Relaxed structures from a DFT study of these cases:
- a P vacancy with added F near the interface of Al2O3 on In-terminated InP(001)
- a P vacancy near the interface of Al2O3 on In-terminated InP(001)

They can include metastable forms and reference structures, such as a clean host or a free molecule. Learned potentials proposed many of the starting structures, and made any amorphous part.

A periodic cell (Al58FH2In56O98P47, charge -1, net moment 1 μB), relaxed in r2SCAN:
262
Lattice="11.8136 0 0 0 11.8136 0 0.3338 0.4991 31.6408" pbc="T T T"
In 0.37 0.127 0.017
In 6.394 5.589 0.025
O 7.527 10.619 0.023
In 2.698 3.197 0.247
In 11.607 6.181 0.192
In 5.941 0.088 0.336
In 8.991 3.055 0.267
In 8.803 9.115 0.644
In 2.863 9.103 0.906
P 4.442 4.67 1.538
P 7.347 1.729 1.677
P 7.243 7.413 1.698
P 10.483 10.695 1.711
P 1.429 1.641 1.808
P 10.286 4.636 1.752
P 1.362 7.405 1.831
P 4.465 10.645 1.973
In 5.829 3.212 3.143
In 8.889 0.222 3.152
In 11.758 3.131 3.22
In 3.028 6.047 3.211
In 8.773 6.075 3.232
In 11.74 9.091 3.216
In 5.901 8.964 3.269
In 2.877 0.27 3.369
P 7.409 10.522 4.635
P 4.442 1.731 4.717
P 10.268 1.701 4.722
P 1.486 4.592 4.661
P 7.305 4.61 4.71
P 4.375 7.572 4.745
P 10.284 7.567 4.67
P 1.427 10.509 4.744
In 5.909 0.178 6.138
In 11.796 6.087 6.124
In 11.75 0.201 6.185
In 2.93 3.16 6.207
In 8.794 3.158 6.203
In 5.871 6.099 6.211
In 2.902 9.059 6.226
In 8.837 9.057 6.171
P 1.431 1.681 7.648
P 10.296 4.649 7.635
P 1.422 7.55 7.647
P 4.406 10.554 7.641
P 7.332 1.664 7.663
P 4.393 4.633 7.684
P 7.346 7.602 7.655
P 10.286 10.531 7.664
In 2.916 0.214 9.131
In 8.812 0.2 9.148
In 11.764 3.164 9.129
In 8.822 6.122 9.14
In 11.747 9.018 9.123
In 5.856 9.068 9.143
In 5.87 3.152 9.161
In 2.905 6.102 9.152
P 1.422 10.508 10.545
P 4.37 1.699 10.623
P 10.287 1.694 10.6
P 1.413 4.646 10.616
P 7.331 4.665 10.622
P 4.386 7.573 10.611
P 10.292 7.567 10.643
P 7.325 10.544 10.613
In 11.738 11.942 12.03
In 5.879 0.244 12.097
In 2.882 3.179 12.109
In 8.846 3.219 12.09
In 2.867 9.036 12.055
In 8.781 9.046 12.098
In 5.832 6.113 12.157
In 11.789 6.109 12.155
P 1.403 1.609 13.459
P 7.34 1.779 13.534
P 4.372 10.515 13.469
P 10.187 10.586 13.544
P 4.294 4.674 13.636
P 7.36 7.56 13.615
P 1.399 7.65 13.614
P 10.337 4.616 13.651
In 2.93 12.011 14.934
In 11.548 2.78 15.001
In 5.858 3.227 15.048
In 11.558 9.033 15.038
In 5.888 9.153 14.988
In 8.792 0.337 15.078
In 2.781 6.106 15.203
In 8.903 6.14 15.165
F 1.389 3.509 16.051
P 4.551 1.501 16.414
P 1.317 10.628 16.357
P 4.558 7.585 16.505
P 7.169 10.778 16.47
P 7.408 4.567 16.611
P 10.391 1.388 16.728
P 10.433 7.496 16.702
In 2.851 9.051 17.55
In 8.789 9.172 17.519
In 3.008 2.973 17.659
In 6.37 6.457 17.939
In 8.894 2.918 18.062
In 1.968 5.562 18.174
In 6.021 0.405 18.402
O 1.481 7.617 18.376
O 7.308 8.124 18.636
In 1.04 11.746 18.632
O 1.592 1.926 18.867
O 7.74 1.411 19.142
O 4.514 3.305 19.198
O 2.695 10.393 19.18
H 9.548 3.981 19.261
O 8.588 10.259 19.408
O 3.499 6.019 19.717
O 4.367 0.71 19.778
Al 0.794 8.219 19.835
O 5.595 10.209 19.85
O 0.844 4.618 19.877
Al 7.114 9.318 19.932
Al 4.721 4.798 20.022
O 6.138 5.853 19.997
O 11.164 9.209 19.969
Al 1.165 2.91 20.255
Al 3.991 10.871 20.298
O 11.632 11.644 20.303
Al 10.052 10.691 20.353
Al 4.391 2.238 20.765
Al 7.955 1.429 20.936
O 11.773 7.062 20.905
O 11.429 2.482 20.982
O 2.236 8.34 20.958
O 6.251 2.183 21.172
Al 3.15 6.873 21.191
O 9.535 0.508 21.319
O 2.635 2.961 21.275
Al 0.496 5.495 21.344
O 7.165 8.281 21.433
O 4.8 4.061 21.634
Al 6.239 6.747 21.557
Al 10.814 8.433 21.647
O 8.523 3.088 21.697
Al 11.365 0.829 21.837
O 9.496 9.722 21.789
O 3.153 10.674 21.937
Al 10.257 3.278 22.082
Al 6.719 3.687 22.143
O 2.157 5.684 22.106
O 7.303 11.953 22.136
O 4.589 7.01 22.181
O 10.929 4.918 22.32
O 4.268 1.157 22.365
Al 2.095 9.308 22.475
O 1.231 0.95 22.565
Al 3.105 4.133 22.615
O 6.968 5.466 22.565
O 9.75 7.442 22.707
O 0.291 9.171 22.663
Al 5.953 1.09 22.796
Al 8.357 8.652 22.792
Al 8.917 11.5 23.019
Al 2.827 12.132 23.021
O 10.792 11.566 23.306
O 10.967 2.353 23.425
O 6.487 2.71 23.599
Al 10.286 6.022 23.589
O 2.788 8.159 23.695
O 1.614 3.795 23.781
O 4.16 4.883 23.878
Al 1.039 2.099 23.957
Al 3.794 6.682 24.014
O 8.422 10.023 24
Al 11.76 10.323 23.991
O 7.504 7.724 24.108
O 8.776 1.149 24.152
Al 7.392 5.996 24.221
O 1.773 10.475 24.156
O 9.002 5.171 24.425
O 2.769 1.331 24.529
O 6.114 0.447 24.561
O 11.72 6.396 24.56
Al 7.283 1.759 24.817
Al 1.178 5.147 24.898
Al 10.276 1.635 25.049
O 5.135 6.92 25.117
Al 2.342 9.097 25.137
O 12.055 1.468 25.406
Al 5.038 4.82 25.421
O 6.813 4.87 25.444
O 2.607 6 25.435
Al 8.068 8.95 25.42
O 10.979 9.596 25.39
O 9.428 7.587 25.798
Al 11.348 7.806 25.847
O 6.29 9.586 25.795
Al 8.527 4.12 25.903
Al 3.639 1.57 26.044
O 10.195 3.317 25.951
Al 5.974 11.296 26.022
O 4.557 3.155 26.118
O 7.769 2.518 26.288
O 1.231 8.368 26.28
O 3.635 9.044 26.259
Al 5.275 8.229 26.352
O 9.711 0.461 26.469
O 1.026 4.361 26.493
O 4.505 11.971 26.718
Al 10.288 10.528 26.885
Al 0.712 1.052 27.017
O 8.641 9.704 26.991
O 4.554 5.439 27.133
Al 11.379 3.644 27.246
Al 2.651 5.186 27.161
O 11.178 6.572 27.184
O 12.059 11.23 27.215
O 2.343 1.587 27.298
Al 9.411 6.617 27.267
O 6.784 7.5 27.341
O 6.855 12.099 27.367
O 8.763 5.002 27.458
Al 8.394 1.204 27.556
Al 2.586 8.273 27.623
Al 4.824 3.747 27.881
O 11.483 2.053 28.057
O 2.054 6.581 28.113
O 4.426 7.887 28.156
Al 5.753 6.318 28.256
O 3.076 3.914 28.402
Al 7.915 8.759 28.369
O 10.915 9.387 28.392
Al 5.317 0.528 28.473
Al 0.391 6.189 28.535
O 4.841 2.199 28.609
O 6.31 4.587 28.571
O 8.814 2.605 28.747
O 11.681 4.506 28.823
O 9.027 7.375 28.765
O 2.006 9.63 28.767
Al 0.394 10.467 28.773
Al 3.022 2.045 28.933
Al 8.018 4.172 28.913
O 6.514 9.696 29.03
O 9.045 12.017 29.009
O 3.65 12.04 29.287
Al 10.392 1.347 29.364
Al 5.273 8.595 29.573
Al 10.243 8.338 29.734
O 11.712 7.173 29.821
O 11.647 11.811 29.838
O 8.784 9.483 29.902
Al 3.017 10.577 29.897
Al 7.785 11.005 29.875
O 6.353 12.166 29.926
O 5.933 6.984 29.961
O 1.707 2.22 30.138
Al 0.495 3.512 30.176
O 8.126 4.753 30.622
O 4.139 9.392 30.599
O 10.843 2.522 30.739
H 4.258 2.855 30.941
O 1.246 4.732 31.219
O 2.036 10.855 31.32
O 10.463 8.255 31.521

A periodic cell (Al58FH2In56O98P47, charge +2), relaxed in r2SCAN:
262
Lattice="11.8136 0 0 0 11.8136 0 0.3338 0.4991 31.6408" pbc="T T T"
In 0.51 0.143 0.061
In 8.974 3.052 0.137
O 7.894 10.86 0.111
In 2.752 3.315 0.212
In 11.498 6.294 0.16
In 6.057 0.037 0.424
In 8.917 9.232 0.904
In 2.929 9.077 0.987
P 4.511 4.759 1.543
P 7.403 1.777 1.698
P 10.276 4.644 1.691
P 1.541 1.719 1.817
P 1.347 7.404 1.842
P 7.305 7.489 1.763
P 10.643 10.781 1.855
P 4.541 10.632 2.033
In 5.884 3.274 3.128
In 8.955 0.303 3.187
In 11.807 3.193 3.172
In 3.052 6.067 3.21
In 8.835 6.088 3.239
In 0.036 9.104 3.303
In 2.966 0.325 3.372
In 5.963 8.983 3.359
P 4.533 1.771 4.74
P 10.356 1.768 4.747
P 1.529 4.612 4.687
P 7.37 4.635 4.736
P 10.35 7.574 4.712
P 7.493 10.564 4.682
P 4.41 7.577 4.785
P 1.543 10.554 4.79
In 5.989 0.213 6.157
In 11.828 0.239 6.176
In 2.989 3.173 6.198
In 8.866 3.194 6.214
In 5.932 6.116 6.216
In 11.868 6.111 6.153
In 8.912 9.075 6.188
In 2.994 9.094 6.26
P 1.513 1.689 7.683
P 7.425 1.684 7.703
P 4.459 4.638 7.697
P 10.37 4.665 7.683
P 1.502 7.587 7.689
P 7.416 7.614 7.685
P 4.505 10.574 7.697
P 10.377 10.555 7.68
In 2.998 0.223 9.145
In 5.937 3.162 9.148
In 11.84 3.165 9.13
In 2.99 6.118 9.136
In 8.892 6.139 9.147
In 11.834 9.063 9.135
In 8.904 0.201 9.151
In 5.947 9.075 9.168
P 10.39 1.677 10.647
P 1.49 4.668 10.624
P 7.397 4.663 10.646
P 1.514 10.532 10.623
P 4.456 1.709 10.658
P 4.485 7.546 10.65
P 10.379 7.589 10.658
P 7.431 10.545 10.657
In 2.957 9.001 12.045
In 5.97 0.246 12.09
In 2.979 3.228 12.066
In 8.893 3.178 12.052
In 11.859 6.119 12.121
In 8.889 9.047 12.108
In 11.846 11.975 12.1
In 5.933 6.096 12.183
P 4.473 10.473 13.449
P 1.537 1.725 13.56
P 7.423 1.77 13.581
P 10.374 4.634 13.623
P 7.501 7.522 13.649
P 10.346 10.523 13.611
P 4.377 4.633 13.705
P 1.475 7.611 13.656
In 11.578 2.864 14.922
In 5.988 9.097 14.938
In 3.028 11.961 14.865
In 8.886 0.26 15.009
In 5.931 3.19 15.115
In 2.972 6.21 15.14
In 11.749 9.02 15.135
In 8.928 6.026 15.201
P 4.826 1.226 16.351
P 7.42 10.593 16.419
P 1.369 10.769 16.376
P 4.599 7.614 16.513
P 10.307 1.632 16.702
P 7.384 4.591 16.688
F 1.616 5.421 16.661
P 10.545 7.351 16.748
In 2.973 9.194 17.456
In 8.927 9.027 17.665
In 6.306 6.461 18.022
In 3.36 2.004 18.086
In 0.227 0.419 18.197
In 8.795 3.059 18.226
O 1.482 8.029 18.337
In 6.335 11.951 18.373
In 0.507 6.249 18.462
O 1.414 2.08 18.696
O 7.292 8.139 18.658
O 7.803 1.415 19.163
O 4.468 3.315 19.174
H 9.643 4.115 19.29
O 2.64 10.22 19.298
O 8.562 10.32 19.357
O 3.295 6.005 19.648
O 4.135 0.777 19.717
Al 1.266 9.059 19.741
O 0.642 4.65 19.806
O 5.628 10.369 19.798
O 11.353 9.385 19.944
Al 4.512 4.832 19.991
O 5.996 5.837 19.986
Al 7.115 9.333 19.975
O 11.508 11.828 20.132
Al 1.07 2.973 20.188
Al 3.919 10.92 20.327
Al 10.05 10.722 20.359
O 11.682 6.986 20.59
Al 4.374 2.279 20.831
Al 7.916 1.437 20.99
O 11.369 2.525 20.968
O 6.214 2.188 21.134
Al 3.01 6.82 21.136
O 2.217 8.355 21.067
O 2.537 2.963 21.184
O 9.482 0.484 21.35
Al 0.361 5.52 21.352
O 7.069 8.264 21.411
Al 10.904 8.364 21.481
O 4.683 4.027 21.595
Al 6.122 6.728 21.564
O 9.49 9.552 21.572
O 8.481 3.087 21.691
Al 11.326 0.872 21.858
O 3.148 10.651 21.971
Al 10.208 3.289 22.124
Al 6.655 3.688 22.148
O 2.018 5.647 22.087
O 4.456 6.907 22.132
O 7.251 11.948 22.136
O 4.237 1.141 22.333
O 10.856 4.919 22.372
O 1.213 0.924 22.548
Al 2.981 4.102 22.591
O 6.85 5.452 22.56
O 9.815 7.407 22.613
O 0.289 9.095 22.638
Al 2.112 9.262 22.61
Al 8.418 8.583 22.693
Al 5.907 1.049 22.85
Al 8.896 11.539 23.039
Al 2.802 12.108 23.023
O 10.789 11.475 23.21
O 10.927 2.273 23.392
O 6.429 2.673 23.581
Al 10.177 6.048 23.652
O 1.546 3.739 23.756
O 2.819 8.108 23.772
O 4.078 4.752 23.874
O 8.502 9.994 23.861
Al 1.016 2.044 23.972
Al 3.758 6.571 24.007
O 7.569 7.716 24.023
Al 11.724 10.237 23.973
O 8.748 1.149 24.151
O 1.754 10.36 24.203
Al 7.14 6.04 24.266
O 8.861 5.203 24.431
O 2.749 1.239 24.545
O 6.092 0.428 24.594
O 11.661 6.373 24.581
Al 7.246 1.754 24.834
O 5.28 6.869 24.84
Al 1.116 5.117 24.878
Al 10.225 1.648 25.101
Al 2.358 8.993 25.243
Al 8.133 8.964 25.301
O 12.012 1.432 25.402
Al 4.98 4.511 25.379
O 6.714 4.756 25.41
O 2.552 5.974 25.382
O 10.953 9.574 25.4
O 6.328 9.573 25.576
O 9.406 7.596 25.748
O 10.161 3.335 25.948
Al 8.457 4.145 25.892
Al 11.322 7.778 25.875
Al 3.648 1.379 26.078
O 4.579 2.933 26.124
Al 5.375 8.177 26.056
Al 6.039 11.236 26.071
O 7.767 2.519 26.267
O 3.694 8.76 26.343
O 0.999 4.279 26.448
O 1.203 8.333 26.369
O 9.68 0.477 26.476
O 4.519 11.792 26.745
O 8.554 9.735 26.898
Al 10.228 10.532 26.888
Al 0.707 0.983 26.997
O 4.462 5.308 26.985
Al 2.585 5.085 27.148
Al 11.361 3.603 27.239
O 11.067 6.538 27.19
Al 9.3 6.652 27.237
O 6.546 7.451 27.225
O 12.026 11.178 27.227
O 2.348 1.438 27.311
O 8.621 5.053 27.433
O 6.895 12.099 27.401
Al 8.386 1.295 27.601
Al 2.567 8.09 27.738
Al 4.787 3.635 27.891
O 11.493 2.004 28.035
O 1.898 6.43 28.101
Al 5.536 6.322 28.245
Al 7.637 8.865 28.258
O 3.046 3.791 28.367
O 10.783 9.432 28.414
O 4.137 7.542 28.506
Al 5.355 12.155 28.54
O 4.858 2.063 28.617
O 6.137 4.622 28.625
Al 12.059 6.142 28.557
O 6.059 9.687 28.601
O 8.821 7.482 28.659
O 8.56 2.684 28.769
O 11.642 4.439 28.819
O 1.978 9.526 28.839
Al 0.386 10.37 28.764
Al 3.039 1.92 28.945
Al 7.866 4.26 28.905
O 9.195 12.123 29.025
O 3.658 11.947 29.343
Al 10.635 1.234 29.417
Al 5.147 8.553 29.552
Al 9.994 8.405 29.68
O 11.458 7.127 29.803
O 8.451 9.547 29.769
O 6.1 7.093 29.909
O 11.779 11.722 29.886
Al 2.997 10.499 29.966
Al 8.033 11.216 29.999
O 6.428 12.022 30.015
O 1.718 2.165 30.147
Al 0.545 3.506 30.176
O 8.105 4.844 30.609
O 10.895 2.49 30.727
O 4.147 9.364 30.701
H 4.277 3.004 30.863
O 1.263 4.754 31.194
O 10.355 8.439 31.435
O 2.089 10.827 31.428
In 6.781 6.223 31.632

A periodic cell (Al58FH2In56O98P47, charge -1, net moment 1 μB), relaxed in r2SCAN:
262
Lattice="11.8136 0 0 0 11.8136 0 0.3338 0.4991 31.6408" pbc="T T T"
In 0.373 0.126 0.021
In 6.396 5.589 0.027
O 7.524 10.615 0.026
In 11.609 6.179 0.194
In 5.939 0.088 0.336
In 8.992 3.053 0.267
In 2.701 3.193 0.251
In 8.803 9.113 0.645
In 2.862 9.102 0.906
P 4.438 4.674 1.538
P 7.342 1.732 1.676
P 7.239 7.416 1.699
P 10.478 10.698 1.712
P 1.423 1.644 1.811
P 10.279 4.639 1.752
P 1.358 7.408 1.833
P 4.459 10.65 1.971
In 5.822 3.214 3.143
In 8.882 0.226 3.151
In 11.748 3.137 3.219
In 3.021 6.049 3.213
In 8.766 6.077 3.234
In 11.734 9.094 3.218
In 5.894 8.968 3.267
In 2.87 0.271 3.37
P 7.399 10.53 4.634
P 4.431 1.737 4.718
P 10.256 1.71 4.722
P 1.469 4.601 4.662
P 7.294 4.615 4.71
P 4.364 7.58 4.742
P 10.274 7.573 4.671
P 1.417 10.514 4.747
In 5.897 0.184 6.141
In 11.783 6.098 6.132
In 11.738 0.21 6.183
In 2.908 3.161 6.202
In 8.781 3.165 6.205
In 5.856 6.105 6.208
In 2.892 9.064 6.229
In 8.824 9.063 6.17
P 10.28 4.659 7.64
P 4.391 10.562 7.646
P 1.416 1.683 7.653
P 7.316 1.673 7.665
P 4.36 4.646 7.67
P 1.405 7.568 7.655
P 7.325 7.614 7.65
P 10.271 10.543 7.658
In 2.9 0.216 9.143
In 8.797 0.206 9.148
In 5.829 3.16 9.141
In 11.747 3.17 9.13
In 8.8 6.139 9.137
In 11.735 9.049 9.129
In 5.839 9.076 9.148
In 2.882 6.109 9.155
P 4.353 1.707 10.626
P 10.27 1.699 10.601
P 1.395 4.65 10.621
P 7.27 4.691 10.588
P 4.36 7.585 10.613
P 10.269 7.598 10.629
P 1.405 10.529 10.578
P 7.305 10.558 10.615
In 8.76 3.215 12.026
In 5.854 0.248 12.108
In 2.872 3.19 12.116
In 11.747 6.121 12.132
In 2.846 9.032 12.076
In 8.769 9.074 12.1
In 11.734 11.983 12.069
In 5.807 6.136 12.166
P 1.39 1.666 13.515
P 7.327 1.776 13.537
P 10.199 4.663 13.539
P 4.343 10.528 13.483
P 4.285 4.679 13.644
P 1.366 7.629 13.615
P 7.331 7.601 13.61
P 10.186 10.602 13.559
In 11.51 2.978 14.924
In 11.539 9.021 15.041
In 5.892 9.203 15.008
In 2.893 12.006 14.959
In 8.852 0.407 15.093
In 5.846 3.222 15.052
In 8.854 6.158 15.145
In 2.729 6.081 15.187
F 1.139 4.414 15.454
P 4.567 1.461 16.411
P 1.296 10.601 16.377
P 4.566 7.59 16.485
P 7.226 10.82 16.472
P 7.391 4.571 16.614
P 10.476 1.53 16.699
P 10.415 7.47 16.692
In 2.849 9.021 17.548
In 8.8 9.167 17.519
In 3.084 2.942 17.721
In 6.363 6.473 17.935
In 8.905 2.956 18.073
In 1.971 5.521 18.138
In 6.056 0.393 18.418
O 1.482 7.587 18.376
O 7.318 8.129 18.637
In 1.068 11.715 18.655
O 1.626 1.882 18.899
O 7.772 1.419 19.146
O 4.572 3.284 19.21
O 2.727 10.375 19.175
H 9.524 4.022 19.29
O 8.608 10.256 19.412
O 3.505 5.979 19.695
O 4.386 0.705 19.779
Al 0.796 8.192 19.831
O 0.862 4.597 19.863
Al 7.136 9.315 19.939
O 5.624 10.216 19.855
Al 4.748 4.786 20.026
O 6.151 5.856 19.995
O 11.177 9.194 19.972
Al 1.184 2.89 20.261
Al 4.013 10.865 20.297
O 11.648 11.626 20.316
Al 10.069 10.68 20.36
Al 4.417 2.223 20.781
Al 7.976 1.422 20.942
O 11.776 7.043 20.906
O 2.245 8.318 20.948
O 11.444 2.473 20.986
O 6.271 2.168 21.183
Al 3.16 6.849 21.166
O 9.553 0.501 21.326
O 2.659 2.953 21.275
Al 0.508 5.475 21.332
O 7.18 8.276 21.438
O 4.822 4.05 21.639
Al 6.253 6.742 21.556
O 8.539 3.08 21.707
Al 10.827 8.42 21.651
Al 11.381 0.819 21.843
O 9.513 9.711 21.794
O 3.165 10.66 21.931
Al 10.273 3.267 22.087
O 2.169 5.668 22.093
O 7.323 11.941 22.141
Al 6.738 3.678 22.152
O 4.595 6.997 22.164
O 10.945 4.906 22.319
O 4.285 1.137 22.372
Al 2.111 9.291 22.463
O 1.248 0.944 22.566
Al 3.12 4.125 22.616
O 6.981 5.46 22.566
O 9.762 7.432 22.711
O 0.307 9.158 22.665
Al 5.972 1.076 22.803
Al 8.372 8.644 22.797
Al 8.934 11.493 23.025
Al 2.839 12.113 23.028
O 10.809 11.557 23.31
O 10.984 2.344 23.429
O 6.501 2.7 23.606
Al 10.301 6.01 23.587
O 2.802 8.153 23.692
O 1.63 3.787 23.782
O 4.173 4.879 23.876
Al 1.056 2.091 23.96
Al 3.806 6.676 24.007
O 8.438 10.016 24.004
Al 11.777 10.314 23.991
O 7.515 7.719 24.111
O 8.792 1.143 24.158
Al 7.407 5.991 24.221
O 1.791 10.473 24.152
O 9.016 5.164 24.426
O 2.782 1.324 24.532
O 6.132 0.438 24.566
O 11.732 6.388 24.561
Al 7.299 1.751 24.823
Al 1.191 5.14 24.898
Al 10.291 1.632 25.055
O 5.144 6.917 25.113
Al 2.357 9.092 25.132
O 12.069 1.465 25.41
Al 5.049 4.82 25.421
O 6.825 4.867 25.445
O 2.62 5.995 25.433
Al 8.08 8.945 25.423
O 10.993 9.591 25.391
O 9.439 7.583 25.8
Al 11.36 7.8 25.846
O 6.302 9.581 25.797
Al 8.539 4.117 25.906
Al 3.65 1.568 26.047
O 10.207 3.314 25.954
Al 5.987 11.29 26.028
O 4.566 3.155 26.119
O 7.781 2.515 26.293
O 1.245 8.364 26.275
O 3.648 9.043 26.256
Al 5.285 8.224 26.35
O 9.723 0.458 26.476
O 1.038 4.357 26.495
O 4.517 11.969 26.721
Al 10.301 10.525 26.887
Al 0.723 1.05 27.022
O 8.653 9.702 26.993
O 4.564 5.44 27.133
Al 11.39 3.643 27.248
Al 2.662 5.186 27.162
O 11.189 6.571 27.186
O 12.07 11.228 27.218
O 2.355 1.586 27.301
Al 9.422 6.615 27.269
O 6.793 7.497 27.341
O 6.866 12.096 27.371
O 8.774 5 27.459
Al 8.404 1.202 27.561
Al 2.596 8.273 27.621
Al 4.833 3.747 27.881
O 11.494 2.052 28.061
O 2.064 6.58 28.113
O 4.435 7.887 28.155
Al 5.763 6.316 28.257
O 3.087 3.915 28.405
Al 7.923 8.758 28.37
O 10.925 9.387 28.396
Al 5.325 0.529 28.474
Al 0.401 6.189 28.539
O 4.85 2.199 28.61
O 6.32 4.586 28.571
O 8.824 2.606 28.75
O 11.69 4.506 28.824
O 9.035 7.374 28.767
O 2.017 9.63 28.766
Al 0.404 10.466 28.777
Al 3.031 2.046 28.936
Al 8.027 4.173 28.915
O 6.521 9.695 29.03
O 9.051 12.019 29.017
O 3.658 12.042 29.29
Al 10.4 1.346 29.367
Al 5.279 8.594 29.573
Al 10.25 8.338 29.737
O 11.72 7.174 29.824
O 11.654 11.811 29.839
O 8.791 9.483 29.903
Al 3.025 10.577 29.898
Al 7.79 11.004 29.878
O 6.359 12.166 29.927
O 5.939 6.983 29.961
O 1.716 2.223 30.14
Al 0.501 3.512 30.179
O 8.13 4.754 30.624
O 4.146 9.391 30.6
O 10.849 2.522 30.742
H 4.265 2.842 30.954
O 1.25 4.733 31.223
O 2.038 10.853 31.317
O 10.466 8.254 31.523
